formula & system & theory & remark & thermochemical threshold energy at 0 K [eV] \\
\hline
reaction WCl5(OH)(g) + e⁻ → WCl4(OH)⁺(g) + Cl⁻(g) + e⁻ & - & ωB97M-V//ωB97X-D3(BJ) & not checked against measurements & 6.85 \\
electron-impact ion-pair formation from gas-phase CO(OH)2 giving H⁺ and HOCO2⁻ & parent molecule: carbonic acid & ωB97M-V//ωB97X-D3(BJ) & not checked against measurements & 14.49 \\
reaction TaS2(g) + e⁻ → TaS⁺(g) + S⁻(g) + e⁻ & - & CCSD(T)//ωB97X-D3(BJ) & not checked against measurements; a ground state's spin is unsure & 10.69 \\
the gas-phase ion-pair formation e⁻ + PhOMe → C7H7O⁺ (SMILES [CH2]Oc1ccccc1) + H⁻ + e⁻ & parent molecule: anisole & CCSD(T)//ωB97X-D3(BJ) & not checked against measurements & 10.30 \\
gas-phase dissociative ionization e⁻ + SiH2(vinyl) → SiH(vinyl)⁺ + H + 2 e⁻ & - & CCSD(T)//ωB97X-D3(BJ) & not checked against measurements & 11.10 \\
gas-phase electron–SbOCl2 collision process yielding the SbCl2⁺ fragment ion, a neutral O atom and 2 free electrons & - & B2GP-PLYP-D3(BJ)//ωB97X-D3(BJ) & not checked against measurements & 11.13 \\
the gas-phase ion-pair formation e⁻ + LaMe → La⁺ + CH3⁻ + e⁻ & - & r2SCAN-D4//ωB97X-D3(BJ) & not checked against measurements; an atom's spin-orbit lowering may be too small & 8.13 \\
the gas-phase dissociative ionization e⁻ + Se(iPr)Cl → SeCl + iPr⁺ + 2 e⁻ & - & B2GP-PLYP-D3(BJ)//ωB97X-D3(BJ) & not checked against measurements & 9.86 \\
dissociative electron capture by gaseous NbF5(OH2) to give NbF4(OH2) + F⁻ & - & ωB97M-V//ωB97X-D3(BJ) & not checked against measurements & 1.97 \\
the gas-phase dissociative ionization e⁻ + AlHBr2 → AlBr2 + H⁺ + 2 e⁻ & - & PBE0-D3(BJ)//ωB97X-D3(BJ) & not checked against measurements & 16.91 \\
gas-phase dissociative electron attachment e⁻ + Pt(MeCp)Me2 → PtMe2⁻ + MeCp & - & ωB97M-V//ωB97X-D3(BJ) & not checked against measurements & 1.40 \\
reaction SeH(SiH3)(g) + e⁻ → Se(SiH3)⁺(g) + H⁻(g) + e⁻ & - & ωB97M-V//ωB97X-D3(BJ) & not checked against measurements & 11.54 \\
gas-phase ion-pair formation e⁻ + W(CO)4(CNMe) → W(CO)4⁺ + CNMe⁻ (as loosely held pieces) + e⁻ & CNMe: methyl isocyanide & PBE0-D3(BJ)//ωB97X-D3(BJ) & not checked against measurements & 10.79 \\
gas-phase dissociative electron attachment e⁻ + SnH3Me → SnH2Me + H⁻ & - & B2GP-PLYP-D3(BJ)//ωB97X-D3(BJ) & not checked against measurements & 2.65 \\
gas-phase dissociative ionization e⁻ + RhCp(C2Me2)(CO) → RhCp(C2Me2)⁺ + CO + 2 e⁻ & C2Me2: 2-butyne & r2SCAN-D4//ωB97X-D3(BJ) & not checked against measurements & 8.34 \\
gas-phase ion-pair formation e⁻ + TiCl(OEt) → TiCl⁻ + OEt⁺ (rearranged) + e⁻ & - & B2GP-PLYP-D3(BJ)//ωB97X-D3(BJ) & not checked against measurements & 10.11 \\